{"compound": "Al(CH3)3Br(ads) → Al(CH3)2Br(ads) + CH3(ads) on Al3Ti(110) with Al termination", "method": "optB88-vdW//rev-vdW-DF2", "remark": "the same calculation in rev-vdW-DF2 missed its lab check; only an estimate, as no saddle converged; further bonds break past the saddle", "transition-state energy relative to the adsorbed reactant [eV]": 0.33}
{"compound": "amorphous multicomponent oxide with In, Ga and Zn cations in a mole ratio of 1:3:2", "system": "O atom (neighbours Ga at 1.84 Å (which has 4 O), Zn at 1.88 Å (4 O), Ga at 1.91 Å (5 O); 3.22 Å from the defect) at interstitial H (charge -1; as H on metal; nearest metals Zn at 1.9 Å, In at 1.9 Å, Ga at 2.6 Å, In at 2.8 Å and Zn at 2.8 Å)", "method": "LAK ΔSCF on r²SCAN geometries", "remark": "not checked against measurements; a learned potential made the glass; usually not the lowest form at this charge; includes a lasting rearrangement of the glass; without the cell's charged background, about 0.2 eV higher per unit of positive charge", "O 1s binding energy relative to the average for oxygen in the defect-free film [eV]": 0.26}
{"compound": "a-InGaZnO4 obtained at a quenching rate of 270 K ps⁻¹", "system": "Ga atom (bonded to 4 O; 4.00 Å from the defect) at an O vacancy (charge 0; the missing O was bonded to 2 In and 2 Zn; nearest metals Zn at 1.5 Å, Zn at 1.9 Å, In at 1.9 Å, In at 2.4 Å and Ga at 3.5 Å)", "method": "DFT (r2SCAN)", "remark": "not checked against measurements; a learned potential made the glass; with the core hole its sign may differ", "Ga 1s BE shift (initial state only) vs. mean Ga BE of the defect-free film [eV]": 0.03, "Ga 1s BE shift (initial state only, same atom, defective minus pristine) [eV]": -0.24}
{"compound": "first transition state in the aqueous cleavage of the Si-O bond of SiH(OH)2-OSiH3 (a cluster model of hydrogen silsesquioxane) by HF", "system": "3 further explicit waters, etchant at 1 mol/L, associative path; at this point: Si-F forms and H transfer", "method": "B3LYP-D4/C-PCM", "internuclear distance of the scissile Si–O bond to the leaving group [Å]": 1.683, "imaginary frequency magnitude [cm-1]": 192, "bond-forming Si–F distance [Å]": 2.200, "forming bond–leaving group bond angle [°]": 175}
{"compound": "elementary step SiCl(CH3)3* + * → SiCl(CH3)2* + CH3* on Ru(0001)", "method": "optB88-vdW//rev-vdW-DF2", "remark": "the same calculation in rev-vdW-DF2 missed its lab check; only an estimate, as no saddle converged; further bonds break past the saddle", "transition-state energy relative to the adsorbed reactant [eV]": 1.06, "apparent activation barrier, referenced to the gas-phase reactant [eV]": 0.28}
{"compound": "substrate-free HfO2 film 8 cation layers thick, cut parallel to the (011) plane of the antipolar Pbca crystal", "system": "hkl in the 10.0 × 5.2 × 5.0 Å cell setting, 3 H2O/72 Å² adsorbed on each face", "method": "r²SCAN on r²SCAN+rVV10 geometries", "remark": "not checked against measurements", "energy with respect to the bulk monoclinic (P21/c) phase and isolated H2O at 0 K [meV per cation]": 196.4, "total energy of the corresponding bulk phase relative to the bulk m-phase (P21/c) [meV per cation]": 44.1}
{"compound": "gas-phase reaction GaMe(NH2)2 → Ga(NH2)2 + Me", "method": "r²SCAN-D4//PBE0-D3(BJ)", "remark": "not checked against measurements; a structure keeps a stray imaginary mode", "ΔH_diss(298 K) of the bond [kJ/mol]": 301.0}
{"compound": "gaseous ZrS2", "system": "name: zirconium disulfide", "method": "ωB97X-D3(BJ)", "distance from central Zr to ligand S [Å]": 2.195, "angle between two Zr–S bonds [°]": 112}
{"compound": "OH/H-terminated Si(100)-(2×1) (one of each per dimer, all OH on the same side of the dimer row)", "system": "C atom (in C5H8O2; bonded to H and 2 C) of reacted acetylacetone (enol) (inserted into a surface Si-Si bond), θ = 0.85 nm⁻²", "method": "r²SCAN ΔSCF on r²SCAN+rVV10 geometries", "remark": "not checked against measurements; other products may be lower", "BE(C 1s) − BE(C 1s of C bonded to H and 2 C in Hacac gas) [eV]": -1.54, "initial-state part of the C 1s shift (relative to C bonded to H and 2 C in gaseous Hacac) [eV]": 0.16, "final-state (screening) part of the C 1s shift (relative to C bonded to H and 2 C in gaseous Hacac) [eV]": -1.70}
{"compound": "amorphous Ga2O3", "system": "O atom (bonded to 3 Ga; 3.60 Å from the defect) at interstitial H (charge +1; as a hydroxyl; nearest metals Ga at 2.5 Å, Ga at 2.6 Å, Ga at 2.9 Å, Ga at 3.0 Å and Ga at 3.3 Å)", "method": "HSE06 on r²SCAN geometries", "remark": "such values missed their lab check; a learned potential made the glass", "¹⁷O quadrupolar coupling constant C_Q [MHz]": 5.00}
{"compound": "gas-phase reaction Al(NEtMe)3 + NH3 → Al(NH2)(NEtMe)2 + HNEtMe", "method": "PBE0-D3(BJ)", "transition-state imaginary wavenumber (magnitude) [cm-1]": 1290, "N···H separation in the TS structure for the bond undergoing scission [Å]": 1.267, "Al···N separation in the TS structure for the bond undergoing scission [Å]": 1.947, "length of the incipient N-H bond at the first-order saddle point [Å]": 1.363, "length of the incipient Al-N bond at the first-order saddle point [Å]": 1.953}
{"compound": "gas-phase dissociative attachment (e + Mo(C6H6)(CO) → CO + Mo(C6H6)⁻)", "method": "B2GP-PLYP-D3(BJ)//ωB97X-D3(BJ)", "remark": "not checked against measurements", "Eth (thermochemical, 0 K) [eV]": 1.58}
{"compound": "gas-phase dissociation BMe(NEt2) → B(NEt2) + CH3", "method": "ωB97M-V//ωB97X-D3(BJ)", "remark": "not checked against measurements", "D_0 [eV]": 2.81}
{"compound": "a-Al2O3 (7.2 OH/nm²)", "system": "reaction C11H19O2* + H* → Hthd at a full inhibitor layer of 2,2,6,6-tetramethyl-3,5-heptanedione (enol) (bound by Hthd + OH* → C11H19O2* + H2O; 1.8 per nm²), lateral cell area: 1.11 nm²", "method": "transition-state theory on rev-vdW-DF2//r²SCAN+rVV10", "remark": "r2SCAN+rVV10 missed its lab check on layers' densities and losses; crowded by its periodic images; one patch of a glass that a learned potential made; the slab has a lower form", "Arrhenius activation energy Ea,f of the forward step, T = 250 °C [eV]": 1.34, "log10 of the first-order rate constant of the forward reaction in s⁻¹ at 250 °C": 0.2, "log10 of the reverse rate constant in s⁻¹ at 250 °C": 12.5}
{"compound": "niobium", "space_group": "Im-3m, #229", "system": "migration of the Nb vacancy, path: a nearest-neighbour hop", "method": "DFT (PBEsol)", "remark": "this method makes the host too soft in shear; an unconfirmed saddle; this method missed its lab check", "migration barrier at a hydrostatic volumetric strain of -1.5% [eV]": 0.410, "migration barrier at a hydrostatic volumetric strain of +1.5% [eV]": 0.414, "minimum hopping barrier among orientations at ε_biaxial = -2% in the (110) plane [eV]": 0.315, "minimum hopping barrier among orientations at ε_biaxial = +2% in the (110) plane [eV]": 0.347, "migration energy at -1% strain under uniaxial stress along [100], most favorable orientation [eV]": 0.401, "migration energy at +1% strain under uniaxial stress along [100], most favorable orientation [eV]": 0.400}
{"compound": "Zr-doped o-HfO2 (Pca2₁) at 75% of the cation sites, with the dopants layered in successive adjacent cation planes perpendicular to b", "system": "no external stress, supercell composition Zr24Hf8O64", "method": "HSE06 on r²SCAN+rVV10 geometries", "calculated bandgap energy (counting any defect levels) [eV]": 5.64}
{"compound": "amorphous multicomponent oxide with In, Ga and Zn cations in a mole ratio of 4:2:3", "system": "O atom (neighbours Zn at 1.89 Å (which has 4 O), In at 2.07 Å (4 O), In at 2.15 Å (6 O); 2.56 Å from the defect) at interstitial H (charge -1; as H on metal; nearest metals In at 1.8 Å, In at 2.0 Å, Ga at 2.8 Å, Zn at 3.3 Å and Zn at 3.4 Å)", "method": "DFT (r2SCAN)", "remark": "such values missed their lab check; a learned potential made the glass; usually not the lowest form at this charge; includes a lasting rearrangement of the glass", "¹⁷O quadrupolar coupling constant C_Q [MHz]": 4.21, "EFG tensor asymmetry": 0.05}
{"compound": "gaseous Sc(SH)2", "system": "name: bis(sulfanyl)scandium", "method": "ωB97X-D3(BJ)", "Hirshfeld partial charge on scandium [e]": 0.53, "Hirshfeld partial charge on each hydrosulfide ligand [e]": -0.26, "Hirshfeld ρs(Sc)": 0.94, "Hirshfeld spin population on each sulfanyl ligand": 0.03}
{"compound": "Cl/β-Si3N4(10-10) (13.6 adatoms per nm² on the initially bare surface)", "system": "lateral cell area of 1.32 nm²", "method": "r²SCAN+rVV10", "remark": "a rebuilt layer, which a real surface needn't reach", "average Bader charge on added Cl atoms coordinated to 1 Si [e]": -0.78, "mean Cl-Si bond length for added Cl bonded to 1 Si [Å]": 2.029}
{"compound": "isolated Y atom on substrate-free single-layer h-BN with a 21.8° misorientation tilt boundary of pentagons and heptagons having homonuclear B-B bonds", "method": "rev-vdW-DF2 on r²SCAN+rVV10 geometries", "remark": "the same calculation in r2SCAN+rVV10 missed its lab check", "E_sheet + E_free atom − E_sheet+atom at the most stable site [eV]": 1.97, "penetration transition-state energy vs. free atom [eV]": 2.51, "energy change from an adatom on the pristine sheet to the most stable site [eV]": -1.40, "ETS for penetration vs. adatom on the pristine sheet [eV]": 3.08}
{"compound": "sublimation Mg2(dmamp)2(acac)2(s) → Mg2(dmamp)2(acac)2(g)", "system": "molecular solid, P-1, 1 f.u. per primitive cell", "method": "r²SCAN+rVV10//rev-vdW-DF2", "remark": "the same calculation in rev-vdW-DF2 missed its lab check on differences between like compounds", "electronic energy change on sublimation (no vibrational terms) [kJ/mol]": 155.0, "heat of sublimation at 298 K [kJ/mol]": 150.0}
{"compound": "second transition state in the aqueous cleavage of the Si-Si bond of Si(BH3⁻)(SiH3)(OH)-SiH3 (a cluster model of silicon with boron) by water", "system": "3 further explicit waters, in pure water, direct path with no adduct; at this point: 2 H transfers", "method": "ωB97M-V/SMD//B3LYP-D4", "IAO-derived charge of the silicon center [e]": 1.13, "IAO charge on the leaving Si [e]": -0.20}
{"compound": "dissociative electron capture by gaseous LaI2 to give LaI + I⁻", "method": "r²SCAN-D4//ωB97X-D3(BJ)", "remark": "not checked against measurements; a ground state's spin is unsure", "Eth (thermochemical, 0 K) [eV]": 0.78}
{"compound": "aqueous oxidation of the Si-H bond of Si(AsH2)(SiH3)(OH)-H (a cluster model of silicon with arsenic) by HO2⁻", "system": "3 more waters included explicitly, 1 mol dm⁻³ etchant, oxidation proceeds stepwise", "method": "ωB97M-V/C-PCM//B3LYP-D4", "remark": "this method missed its lab check; probably too high, as this functional overestimates saddles with a long O-O bond", "Gibbs free energy change from the free reactants to the second transition state (H–O bond forms as the Si–H and O–O bonds break) at 25 °C [kJ/mol]": 51.6}
{"compound": "gas-phase reaction GaH2(vinyl) → GaH2 + vinyl", "method": "r²SCAN-D4//PBE0-D3(BJ)", "remark": "not checked against measurements", "ΔH_diss(298 K) of the bond [kJ/mol]": 329.5}
{"compound": "OH⁻-induced Si–Si bond breaking in water at a Si(OH)2-Si edge position of the H-passivated Si10 cage mimicking Si(100)", "system": "3 added explicit waters, c(etchant) = 1 mol/L, along the associative path", "method": "r²SCAN-D4/SMD//B3LYP-D4", "remark": "this method missed its lab check; in ωB97M-V/SMD it lies below a neighboring minimum, so is no barrier from that side", "free energy of the second transition state (Si–Si bond breaking) with respect to the isolated reactants at 25 °C [kJ/mol]": 2.6}
{"compound": "aqueous cleavage of the Zn-O bond of Zn(OH)(H2O)2-OZn(OH)(H2O)2 (a cluster model of an oxide of In, Ga, Zn or Sn, such as IGZO or ITO) by acetic acid", "system": "microsolvated by 3 extra waters, 1 mol/L etchant, metal binds the entering ligand first", "method": "PBE0-D3(BJ)/SMD//B3LYP-D4", "remark": "this method missed its lab check; the metal has fewer neighbors than in many solids, so may react far more easily than its film; the metal may hold too few waters; ωB97M-V's barriers on metals are below measured ones; forms with a further bridge, which can be much lower, were left out", "ΔG‡ at 25 °C (maximum rise in G from the reactants or any prior minimum) [kJ/mol]": 23.8, "decadic logarithm of the Eyring–Polanyi rate per bond in s⁻¹ at 25 °C with etchant at 1 mol dm⁻³": 8.6}
{"compound": "second intermediate in the aqueous cleavage of the Si-N bond of Si(OH)2-NH in the ring Si(OH)2NH(SiH2NH)3 (a cluster model of silicon nitride) by HF", "system": "3 further explicit waters, etchant at 1 mol/L, associative path; at this point: adduct", "method": "B3LYP-D4/C-PCM", "internuclear distance of the scissile Si–N bond to the leaving group [Å]": 2.001, "new Si–F bond length [Å]": 1.739, "angle between the newly formed bond and the leaving-group bond [°]": 176}
{"compound": "solid Al(C9H11F6N2O)(Me)2 (C9H11F6N2O has SMILES CN(C)CCN=C(C=C([O-])C(F)(F)F)C(F)(F)F)", "system": "hypothetical molecular crystal isostructural with the In analogue, space group P21/c, 4 f.u. per primitive cell, ordered approximation to a disordered crystal", "method": "rev-vdW-DF2", "remark": "this method missed its lab check on differences between like compounds; probably too high, as the crystal has no thermal expansion or disorder", "sublimation entropy ΔS_sub at 298 K and 1 bar [J/(mol K)]": 230}
{"compound": "adsorbed H atom on IrSi(011) with Si termination", "system": "axes b < a < c, the most weakly bound atom of an adsorbed layer of 10.2 H atoms/nm² (8 per cell), with the others left on the surface, most stable site", "method": "rev-vdW-DF2", "Δz of H from the topmost clean-surface atoms (positive outward) [Å]": 1.62, "H–Si nearest-neighbour distance [Å]": 1.50, "distance between H and its nearest H neighbour in the adsorbed layer [Å]": 2.62, "Bader effective charge of H [e]": -0.59}
{"compound": "amorphous multicomponent oxide with In, Ga and Zn cations in a mole ratio of 2:1:1", "system": "O atom (bonded to 1 In, 1 Ga and 1 Zn; 3.82 Å from the defect) at interstitial H (charge -1; as a hydroxyl; nearest metals In at 2.6 Å, In at 2.6 Å, Ga at 2.6 Å, In at 3.0 Å and In at 3.1 Å)", "method": "DFT (r2SCAN)", "remark": "not checked against measurements; a learned potential made the glass; it may ionize in a larger cell; metals trap two of the electrons, and in HSE06 such forms are almost never as stable as charge +1; includes a lasting rearrangement of the glass; without the cell's charged background, about 0.2 eV higher per unit of positive charge; with the core hole its sign may differ", "O 1s BE shift (initial state only) vs. mean O BE of the defect-free film [eV]": -0.15, "O 1s BE shift (initial state only, same atom, defective minus pristine) [eV]": -0.02}
{"compound": "amorphous multicomponent oxide with In, Ga and Zn cations in a mole ratio of 1:2:1", "system": "O atom (bonded to 3 In and 1 Ga; 3.60 Å from the defect) at an O vacancy holding two H (charge +2; as one H on metal and a hydroxyl; the missing O was bonded to 1 In, 2 Ga and 1 Zn; nearest metals Ga at 1.7 Å, Ga at 2.2 Å, In at 2.4 Å, Zn at 2.5 Å and Zn at 3.6 Å)", "method": "HSE06 on r²SCAN geometries", "remark": "such values missed their lab check; a learned potential made the glass", "¹⁷O quadrupolar coupling constant C_Q [MHz]": -2.82}